CH2(ads) on PhEt/Mo(110) (PhEt coverage 1.7 nm⁻²), 1.75 nm² cell, PhEt: ethylbenzene by optB88-vdW//rev-vdW-DF2 (remark: the same calculation in rev-vdW-DF2 missed its lab check on clean surfaces; the search may have missed a lower arrangement of the layer; the clean surface's cell may differ in width) => change in adsorption energy from the clean surface (positive if weaker) -0.01 eV
NH3 on ruthenium(0001) with a Me-amd precoverage of 3.1 per nm², 1.59 nm² cell, Me-amd: N,N'-dimethylacetamidinate by RPBE//rev-vdW-DF2 (remark: the same calculation in rev-vdW-DF2 missed its lab check on clean surfaces; the clean surface's cell may differ in width) => change in adsorption energy from the clean surface (positive if weaker) 1.07 eV